DFT results

Calculations on an interstitial platinum atom in amorphous silicon-nitrogen (42.9 at.% Si and 57.1 at.% N) with HSE06 (remark: this method failed its lab check in oxides; a learned potential made the glass) yield a SD of the (+2/+1) level above EV over sites of 0.42 eV, a SD of the (+1/0) level above EV over sites of 0.35 eV, a SD of the (0/-1) level above EV over sites of 0.35 eV and a SD of the (+2/0) level above EV over sites of 0.14 eV.